Calculated properties

Within PET-OMat-S (machine-learned potential), the (110) Sc2RuCo surface [Fm-3m, cubic] (6.6 Å slab) is found to have a surface formation energy of 1.75 J/m2. A neutral S vacancy (site 6 of 8) in TaWV2S8 [P3m1] (36-atom cell, from the pure elements) was studied in r2SCAN+D3(BJ) (remark: doubtful: it includes the strain energy of another functional's geometry), where its E_form equals 1.64 eV. Within r2SCAN+rVV10, Zr6Ti10PN15 [C222, orthorhombic] is found to have an electronic density of states near the Fermi level (within about 0.4 eV) of 0.415 states/eV per atom. Within PET-MAD-S 1.6+D3(BJ) (machine-learned potential), Sn3S5Se [Cm, monoclinic] is found to have a compression modulus of 39 GPa. The neutral point defect V_Ru in RuRh2Ga3 [P-3m1, trigonal] (36-site supercell) was studied in SOGGA11, where its electronic density of states near the Fermi level (within about 0.4 eV) equals 0.283 states/eV per atom. Within PBEsol, the (001) surface of Pd5AuAl6 [P2/m] (19.5 Å film) is found to have a surface formation energy of 1.37 J/m2. Within WC, the (100) BaMnRhP2 surface [I-4m2, tetragonal] (7.8 Å slab) is found to have an electronic density of states near the Fermi level (within about 0.2 eV) of 0.575 states/eV per atom, a degree of spin polarisation around EF of -38.91 % and a largest atomic spin magnetic moment of 2.828 Bohr magnetons. The neutral point defect V_Mg in Mg2Pt5Sb [Pbam, orthorhombic] (supercell size: 32 atoms, reference: pure elements) was studied in r2SCAN+SOC (remark: doubtful: it includes the strain energy of another functional's geometry), where its E_form equals 2.03 eV. The neutral point defect V_Rh in Y5Rh2Pt [Fmmm, orthorhombic] (32-site supercell) was studied in r2SCAN+rVV10, where its electronic density of states near the Fermi level (within about 0.4 eV) equals 0.834 states/eV per atom. TiCr2 [Fd-3m] was studied in OFR2, where its electronic density of states near the Fermi level (within about 0.4 eV) equals 0.641 states/eV per atom. Within PBEsol+DMFT, the (10-10) NiZn2Al6 surface [P-62m, hexagonal] (6.0 Å slab) is found to have a calculated energy band gap of 0.00 eV. The point defect P_N in Ba3FeN3 [P63/m, hexagonal] (substituted fraction x = 1/12) was studied in r²SCAN, where its electronic density of states near the Fermi level (within about 0.4 eV) equals 0.175 states/eV per atom, its cell spin magnetic moment equals 0.011 Bohr magnetons and its largest atomic spin magnetic moment equals 1.942 Bohr magnetons. Within PBEsol, the point defect Ta_W in Ra2ScWO6 [Fm-3m, cubic] (substituted fraction x = 1/4) is found to have a substitutional energy of -2.85 eV. The neutral point defect V_Zr (site 3 of 3) in Zr5Ru6Al [Immm, orthorhombic] (24-site supercell) was studied in PBEsol, where its electronic density of states near the Fermi level (within about 0.4 eV) equals 0.588 states/eV per atom. Within PET-OMat-S (machine-learned potential), ordered PbS0.2Se0.8 [I4/m, tetragonal] is found to have an elastic constant C44 of 13.39 GPa, an isotropic Poisson ratio (VRH) of 0.282, a vL (polycrystal) of 3.122 km/s, a polycrystalline transverse sound velocity of 1.720 km/s and a Debye temperature derived from elastic moduli of 184.9 K. Within PET-MAD-S 1.6 (machine-learned potential), Pt4Pd4Bi [I4/mmm] is found to have a compression modulus of 173 GPa.